Calculated properties

| Crystal | Symmetry | Theory | Remark | Enthalpy of mixing ΔH_mix from the C222 end members CoAg3Al4 and CoAg3Ti4 [meV atom⁻¹] |
|---|---|---|---|---|
| CoAg3Ti2Al2 | C222 | PBEsol | doubtful: the cell and its end members may not have kept one structure | -68.44 |